{"compound": "YRhAuAg intermetallic", "space_group": "Pmmm", "system": "Pt on the Au site (Pt_Au), 1 of 8 replaced", "method": "DFT-r2SCAN", "remark": "doubtful", "substitutional energy [eV]": -0.87}
{"compound": "Zr2Ni2P3", "space_group": "P-1", "system": "Al substituting for Ni (site 1 of 2), 1 in 8", "method": "DFT-PBEsol", "substitutional energy [eV]": 1.03}
{"compound": "MgScNi intermetallic", "space_group": "P31m", "system": "Co on the Ni site (Co_Ni) (9-fold site), 1 of 9 replaced", "method": "DFT-PBEsol", "substitutional energy [eV]": 0.44}
{"compound": "Sn2Ge3", "space_group": "C2/m", "system": "In substituting for Ge (site 2 of 3), 1 in 18", "method": "AM05", "remark": "doubtful: it includes the strain energy of another functional's geometry", "substitutional energy [eV]": 0.14}